r²SCAN run on Nd2Ni2Ga in Immm (remark: 4f moments left out) finished: net magnetic moment = 0.00 μB per atom
GGA-PBEsol run on ErFe2B2 in I4/mmm (remark: 4f moments left out) finished: net magnetic moment = 0.00 μB per atom
r²SCAN run on OsRh2Ir2 in I4/mmm finished: net magnetic moment = 0.00 μB per atom
r²SCAN run on NiIr2Zn in P4/mmm (remark: the magnetic order is undecided) finished: net magnetic moment = 0.37 μB per atom
r²SCAN+rVV10 run on TlZnCl3 in P63/mmc finished: net magnetic moment = 0.00 μB per atom
r²SCAN+rVV10 run on CaCu2S2 in P-3m1 finished: net magnetic moment = 0.00 μB per atom
r²SCAN run on K2SnO3 in Pnma finished: net magnetic moment = 0.00 μB per atom
r²SCAN run on LaCu2Ge2 in I4/mmm finished: net magnetic moment = 0.00 μB per atom
r²SCAN run on NbCuB in Cmcm finished: net magnetic moment = 0.00 μB per atom
rev-vdW-DF2 run on Na2CdBr2F2 in I4/mmm finished: net magnetic moment = 0.00 μB per atom
r²SCAN run on RaUN2 in R-3m (remark: the magnetic order is undecided) finished: net magnetic moment = 0.08 μB per atom
r²SCAN+rVV10 run on TlBeF5 in I-4 finished: net magnetic moment = 0.00 μB per atom
r²SCAN run on Pb4PtZr3O12 in R3c finished: net magnetic moment = 0.00 μB per atom
r²SCAN+rVV10 run on CsSnI3 in Cmcm finished: net magnetic moment = 0.00 μB per atom
r²SCAN run on La2ZnO4 in Cmce finished: net magnetic moment = 0.00 μB per atom
r²SCAN run on ThSiSe in I4/mmm finished: net magnetic moment = 0.00 μB per atom
r²SCAN run on Nd2MgN2Se in P63/mmc (remark: 4f moments left out) finished: net magnetic moment = 0.00 μB per atom
GGA-PBE run on Ni2Si in I4/mmm finished: net magnetic moment = 0.00 μB per atom
r²SCAN run on LaPtInSn2 in P4/nmm finished: net magnetic moment = 0.00 μB per atom
r²SCAN run on BaMg3SnBiF in P4/nmm finished: net magnetic moment = 0.00 μB per atom
r²SCAN run on Li2Si2O5 in Ccc2 finished: net magnetic moment = 0.00 μB per atom
r²SCAN run on RaIr2Si2 in I4/mmm finished: net magnetic moment = 0.00 μB per atom
r²SCAN run on BaIr6B3 in P-6m2 finished: net magnetic moment = 0.00 μB per atom
r²SCAN run on Re3P7 in Im-3m finished: net magnetic moment = 0.00 μB per atom
r²SCAN run on hexagonal InGaO3 in P63/mmc finished: net magnetic moment = 0.00 μB per atom
r²SCAN run on KGaF4 in P4/mmm finished: net magnetic moment = 0.00 μB per atom
r²SCAN run on Ba6Nb2O11 in Cm finished: net magnetic moment = 0.00 μB per atom
r²SCAN run on LaYAl2O6 in P21/m finished: net magnetic moment = 0.00 μB per atom
r²SCAN run on RbInW2O8 in P-3m1 finished: net magnetic moment = 0.00 μB per atom
r²SCAN run on AcCuTe2 in P21/c finished: net magnetic moment = 0.00 μB per atom
r²SCAN run on Co15Ni8B6 in Fm-3m finished: net magnetic moment = 0.90 μB per atom
r²SCAN run on Y10Mg11In12O44 in P1 finished: net magnetic moment = 0.00 μB per atom